DFT results

SiH2CH3 adsorbate on the Si termination of CoSi2(111) with an existing CH3 adlayer (5.4 CH3 nm⁻²), lateral cell area: 1.12 nm²
functional: rev-vdW-DF2
remark: the surface itself rearranges
shortest bond from adsorbate Si to surface Co: 2.21 Å
shortest bond from adsorbate Si to surface Si: 2.52 Å
shortest bond from adsorbate H to surface Si: 1.68 Å
C-H bond length within the adsorbate: 1.10 Å
C-Si bond length within the adsorbate: 1.89 Å
longest Si-H bond length within the adsorbate: 1.75 Å